First-principles data

crystal; symmetry; system; method; remark; result
N2 O1 Ta1 Y1; #69; fixed LaTaN2O cell; SCAN; doubtful; electron effective mass 0.42 m_e
TaIr3Al2; P4/mmm; at 5 GPa; DFT (PBEsol); -; volume 13.8 Å³/atom